DFT results

Within rev-vdW-DF2//r²SCAN+rVV10, the reaction N-SiH(NH2)2* + NH3 → N-Si(NH2)3* + H2 (co-reactant's ligand exchange; following N-H* + SiH2Cl2 → N-SiH2Cl* + HCl and then N-SiH2Cl* + NH3 → N-SiH2(NH2)* + HCl and then N-SiH2(NH2)* + NH3 → N-SiH(NH2)2* + H2; the grafted Si is bonded to one NH of the surface) on β-Si3N4(0001) with respective NH2 and NH surface densities of 6.0 and 6.0 nm⁻² (computational cell spanning 1.50 nm^2) (remark: not checked against measurements) is found to have an adsorption energy before reaction (negative if bound) of -0.34 eV, a reaction energy (from the separated reactants to the separated products) of -0.47 eV, a reaction energy (from the separated reactants to the separated products, at the best site found) of -0.50 eV, a reaction energy (from the separated reactants to the adsorbed products, before desorption) of -0.55 eV and a desorption energy of the gaseous product of 0.08 eV.

Within RPBE//r²SCAN+rVV10, the etch step (*O)2SiF2 + Cl2(g) → (*O)SiClF2 + *OCl (Cl2 breaking the Si-O back bond; once the site has reacted with 1 HF) on fluorine-covered α-cristobalite SiO2(101) at 4.9 F atoms/nm² (lateral cell size: 1.63 nm²) (remark: not checked against measurements) is found to have an adsorption energy before reaction (negative if bound) of 0.17 eV, a reaction energy (from the separated reactants to the product) of 1.63 eV and a reaction energy (from the separated reactants to the product, at the best site found) of 1.52 eV.

The ligand transfer F* + Al(CH3)3 → CH3* + AlF(CH3)2, which hands CH3 to a top Al atom (originally bonded to 3 O and 3 F; already with 1 CH3 in place of as many F) on fluorine-passivated α-Al2O3(0001) with 15.3 fluorine atoms per nm² (in-plane supercell area: 1.37 nm2) was studied in RPBE//r²SCAN+rVV10 (remark: not checked against measurements), where its adsorption energy before reaction (negative if bound) equals 0.26 eV and its reaction energy (from the separated reactants to the separated products, in the surface's lowest form found) equals 1.29 eV.

Within r²SCAN+rVV10, the reaction GeCl4(g) → GeCl3* + Cl* (dissociative adsorption) at neighbouring atoms of two dimers in one row (bare Si and bare Si) on otherwise H-passivated Si(001)-2×1 surface (2.36 nm² simulation cell) (remark: not checked against measurements) is found to have an adsorption energy before reaction (negative if bound) of -0.37 eV and a reaction energy (from the separated reactants to the product) of -3.29 eV.

The reaction GaMe3 → GaMe2* + Me* (dissociative adsorption) on clean Ge(100)-p(2×2) with buckled dimers (1.28 nm² simulation cell) was studied in r²SCAN+rVV10 (remark: not checked against measurements), where its adsorption energy before reaction (negative if bound) equals -0.53 eV, its reaction energy (from the separated reactants to the product) equals -2.06 eV and its reaction energy (from the separated reactants to the product, at the best site found) equals -2.12 eV.